N on O's site in amorphous InGaZnO4 of low density (4.75 g/cm³), at an O site originally bonded to In at 2.11 Å, In at 2.14 Å, In at 2.26 Å by HISS (remark: a learned potential made the glass; not checked against measurements, and a related check on crystals missed; one site in one model) -> E_c − ε(+1/-1) 1.13 eV, ε(+1/-1) − E_v 2.51 eV